Calculated properties

[r2SCAN with HSE06 band edges] lisiguangite (BiCuPtS₃), Mg incorporated on the Cu sublattice (remark: further charges may be stable): transition level ε(+1/0) measured from the VBM = 1.27 eV, donor ionization energy (+1/0) = 0.01 eV